- sulfur on Si sites in the tetragonal MoSi₂(110) / Ti-terminated TiN(111) coincidence interface, one solute per 0.71 nm² of interface, lattice-matched at 4:9 surface cells with a 0.1° twist, mismatch strain of 0.9% and 0.6% taken up by TiN: RPBE (remark: the same calculation in r2SCAN missed its lab check; an idealized interface, with no sites tried inside the TiN; the conductor would break within itself first) Rice-Wang change in the work of separation per solute atom (negative if embrittling) (solute on the MoSi2 fracture surface) -1.30 eV
- the reaction cyclo[C(C(C)(CH3))CCC(CH2)CHCH]* → cyclo[C(C(C)(CH3))CCC(CH)CHCH]* + H* on Ru(0001): r2SCAN+rVV10//rev-vdW-DF2 (remark: the same calculation in rev-vdW-DF2 missed its lab check) activation barrier from the adsorbed reactant 0.87 eV
- the reaction cyclo[CCHCHCHCHCH]* → CHCHCHCHCHC* on Al-terminated γ-TiAl(110): harmonic transition-state theory on RPBE//rev-vdW-DF2 log10 of the forward rate constant in s⁻¹ (200 °C) -1.6, log10 of the forward rate constant in s⁻¹ (300 °C) 0.7, log10 of the forward rate constant in s⁻¹ (400 °C) 2.3, log10 of the backward rate constant in s⁻¹ (300 °C) 4.0
- the (21-33) twin boundary in AlB2-type TiB2: DFT (PBEsol) (remark: not checked against measurements) grain boundary energy 3.745 J/m²
- tetragonal barium metatitanate (P4mm), point defect Cu_Ba: r2SCAN with HSE06 band edges (remark: the perfect host is probably unstable at 0 K; this method missed its lab check) highest stable charge 1 e, lowest stable charge -1 e
- amorphous SiO2 with 4.1 OH per nm², reaction O-H* + InCp → O-In* + CpH (InCp = (cyclopentadienyl)indium), 1.45 nm² cell, gas at 10 Pa: transition-state theory on ωB97M-V//r2SCAN+rVV10 (remark: r2SCAN+rVV10 missed its lab check on sticking probabilities; one patch of a glass that a learned potential made; the adsorbed and transition states count from slightly different forms of the surface; the slab has a lower form) Arrhenius activation energy of the reaction from the adsorbed state (250 °C) 0.90 eV, log10 of the rate constant of the reaction from the adsorbed state in s⁻¹ (250 °C) 4.2
- non-crystalline InGaZnO₄ formed by cooling at 270 kelvin per picosecond, Zn atom (neighbours O at 1.89, 1.97 and 1.99 Å; H at 1.66 Å; nearest metal Zn at 2.84 Å; 1.66 Å from the defect) at an O vacancy holding one H (charge +1; as H on metal; the missing O was bonded to 2 In and 2 Zn; nearest metals Zn at 1.8 Å, Zn at 1.8 Å, In at 2.6 Å, In at 2.7 Å and Ga at 2.8 Å): HSE06 on r2SCAN geometries (remark: such values missed their lab check; a learned potential made the glass) quadrupole coupling C_Q of ⁶⁷Zn 11.0 MHz, field-gradient asymmetry η 0.82
- GaP (F-43m), Mg on Ga's site at the coherent twin boundary on (111), a rotation twin, charge -1: r2SCAN (VASP) (remark: not checked against measurements; uncertain by about 0.005 eV from the potential step across the fault) segregation energy (on the site nearest the fault plane, negative if bound, from the side of the polar fault on which the guest's energy is lower) -0.023 eV
- gas-phase dissociative electron attachment e⁻ + In(NHMe) → In + NHMe⁻: PBE0-D3(BJ)//ωB97X-D3(BJ) (remark: not checked against measurements) thermochemical threshold energy at 0 K 2.31 eV
- SiO₂/Si(110) stack, Si atom (bonded to 3 O at 1.62 to 1.64 Å and 1 Si at 2.41 Å; 1.2 Å from the defect's centre; 4.0 Å into the amorphous SiO2 from the interface) at an O vacancy (charge 0; 3.4 Å into the amorphous SiO2 from the interface) in a stack: r2SCAN ΔSCF on HSE06 geometries (remark: atoms' shifts narrowly missed their lab check; one small model of the interface; the frozen core made Si's shifts 12% too large in test molecules) core-level Si 2p binding-energy shift (relative to the same atom without the defect) -0.69 eV
- gas-phase electron-impact dissociative ionization Rh(O₂CH)₂ + e⁻ → O₂CH⁺ (rearranged) + Rh(O₂CH) + 2e⁻: PBE0-D3(BJ)//ωB97X-D3(BJ) (remark: not checked against measurements) thermochemical threshold energy at 0 K 11.49 eV
- added oxygen atom in amorphous WSi₂, in one cell, at the highest saddle of the easiest endless path, with nearby atoms Si 1.76, Si 1.92, W 2.42, W 2.47, W 2.66 Å away, without zero-point energy: PBEsol on rescaled r2SCAN geometries (remark: not checked against measurements; for H in metallic glasses such barriers are mostly above the measured ones; a learned potential made the glass) activation energy of permeation (per atom, from triplet O2 gas) -0.53 eV, activation energy of diffusion 2.82 eV
- amorphous In-Ga-Zn oxide (In:Ga:Zn = 4:2:3), Ga atom (bonded to 4 O; 2.56 Å from the defect) at an O vacancy (charge +2; the missing O was bonded to 1 In, 1 Ga and 2 Zn; nearest metals Zn at 2.1 Å, In at 2.5 Å, Ga at 2.6 Å, Zn at 2.7 Å and Zn at 3.5 Å): DFT (r2SCAN) (remark: not checked against measurements; a learned potential made the glass; includes a lasting rearrangement of the glass; without the cell's charged background, about 0.2 eV higher per unit of positive charge; with the core hole its sign may differ) initial-state Ga 1s binding-energy shift (relative to its element's mean in the defect-free film) 0.25 eV, initial-state Ga 1s binding-energy shift (relative to the same atom without the defect) 0.29 eV
- SrTiO₃ (perovskite, 4 f.u. cell, 1 C in place of Ti), fully relaxed, space group P1: r2SCAN+rVV10 (remark: not checked against measurements) largest displacement of O from its ideal site 0.58 Å
- Ge(100)-p(2×2) (clean, buckled dimers), C atom (in C5MoO5; bonded to O and Mo; one of 5 alike) of reacted Mo(CO)6 (split into C5MoO5 (on Ge) and CO (on Ge)), coverage 0.78 × 10¹⁴ cm⁻²: HSE06 ΔSCF on r2SCAN+rVV10 geometries (remark: not checked against measurements; other products may be lower; less sure, as electrons probably drifted into a level that the hole pulls down) core-level C 1s binding-energy shift (relative to C bonded to O and Mo in gaseous hexacarbonylmolybdenum) -2.07 eV
- CuPd (Pm3̄m), shear displacement of 1/2[111̄] across the (112) slip plane: DFT (r2SCAN) slip vector length 2.581 Å